Calculations on the (110) surface plane of double perovskite Ba2NiMoO6 in Fm-3m with r2SCAN+U yield a surface formation energy of 1.02 J/m².